DFT results

According to LDA, Hf5S3Se6Te (P3m1) has a DOS within ~0.4 eV of EF of 0.167 states/eV per atom.

According to r2SCAN+D3(BJ)+SOC, Al1 In4 Mg2 Sn4 Zn1 (I222, No. 23) (-1% biaxial strain parallel to (010)) has a DOS within ~0.4 eV of EF of 0.339 states/eV per atom.

According to GFN1-xTB (tight binding), C3 Ge6 Si5 (Cm, No. 8) (-2% axial strain in the [001] direction) has a DOS within ~0.4 eV of EF of 0.072 states/eV per atom.

According to TASK, In3S4 (indium sulfide) (Fd-3m, No. 227) (+2% biaxial strain parallel to (001)) has a DOS within ~0.4 eV of EF of 0.333 states/eV per atom.